r2SCAN meta-GGA run on Sc2Co3Al (P63/mmc) finished: E_f = -0.4 eV atom⁻¹
r2SCAN meta-GGA run on Mo4NiPt3 (Pmmn, #59) finished: E_f = -0.3 eV atom⁻¹
r2SCAN meta-GGA run on Zr4N5 (C2/m, #12) finished: E_f = -1.8 eV atom⁻¹
r2SCAN meta-GGA run on La3SmNi4 (Pmm2, #25) finished: E_f = -0.3 eV atom⁻¹
r²SCAN+U run on Er8WMo7O24 (P-1, #2) finished: E_f = -3.0 eV atom⁻¹
r²SCAN+rVV10 run on LiGaS2 (P-4m2) finished: E_f = -1.2 eV atom⁻¹
r2SCAN meta-GGA run on La2WO6 (C2/c) finished: E_f = -3.3 eV atom⁻¹; vs measured: La2WO6 (phase not stated): formation enthalpy -2807 kJ/mol
r2SCAN meta-GGA run on La2Ta2O7Br2 (C2/m, #12) finished: E_f = -3.1 eV atom⁻¹
r2SCAN meta-GGA run on Na2HfTeO6 (P21/c) finished: E_f = -2.3 eV atom⁻¹
r²SCAN+U+rVV10 run on NaNi2CoO4 (P2_1/m, #11) finished: E_f = -1.3 eV atom⁻¹
r2SCAN meta-GGA run on PbMgGeS4 (I-4, #82) finished: E_f = -0.8 eV atom⁻¹
r²SCAN+U+rVV10 run on Ni2VRe2AsO14 (P-31c, #163) finished: E_f = -1.7 eV atom⁻¹
r²SCAN+rVV10 run on Ba2Zr2SeS5 (Pmc21) finished: E_f = -2.1 eV atom⁻¹
r²SCAN+rVV10 run on CdZnSn2N4 (Pmn2_1, #31) finished: E_f = 0.0 eV atom⁻¹
r2SCAN meta-GGA run on titanium nitride (TiN), NSP calculation finished: E_f = -1.9 eV atom⁻¹; vs measured: TiN (rock-salt (B1), Fm-3m): formation enthalpy -338 kJ/mol, or -1.75 eV/atom (293 K)
r2SCAN meta-GGA run on Gd7Ti5O20 (P1) finished: E_f = -3.6 eV atom⁻¹
r²SCAN+U run on Ba2NdFe3O9 (P-3c1, #165) finished: E_f = -2.4 eV atom⁻¹
r2SCAN meta-GGA run on Fe2VAl (P-3m1, #164) finished: E_f = -0.2 eV atom⁻¹
r2SCAN meta-GGA run on NaSrSnSe (F-43m) finished: E_f = -1.1 eV atom⁻¹
r²SCANh run on TlBa24N8F23 (Cm, #8) finished: E_f = -2.8 eV atom⁻¹
r2SCAN meta-GGA run on Cu3HfTa6O19 (P6_3/m, #176) finished: E_f = -2.7 eV atom⁻¹
B3LYP run on YCu3Al4O12 (Im-3) finished: E_f = -2.4 eV atom⁻¹
r²SCAN+rVV10 run on defect chalcopyrite HgAl2Te4 finished: E_f = -0.5 eV atom⁻¹
r²SCANh run on TlZn7Be6PS13 (R3, #146) finished: E_f = -0.9 eV atom⁻¹
r2SCAN meta-GGA run on Li2Mg5Ga4Te12 (P1, #1) finished: E_f = -0.8 eV atom⁻¹
r²SCAN+rVV10 run on Li2ZnGeSe2S2 (Pc, #7) finished: E_f = -1.0 eV atom⁻¹
r²SCAN+U run on PbCdV2O8 (C2/m) finished: E_f = -1.9 eV atom⁻¹
r2SCAN meta-GGA run on VOs (Pm-3m, #221) finished: E_f = -0.3 eV atom⁻¹
r2SCAN meta-GGA run on Ti2FePd (Fm-3m, #225) finished: E_f = -0.3 eV atom⁻¹
r²SCAN+rVV10 run on CsY10O10 (I4/mmm, #139) finished: E_f = -3.0 eV atom⁻¹
r²SCAN+rVV10 run on Rb3NbTeS3 (P1, #1) finished: E_f = -1.3 eV atom⁻¹
DFT (PBEsol) run on Ca3Cu4Si2 (Cmmm) finished: E_f = -0.2 eV atom⁻¹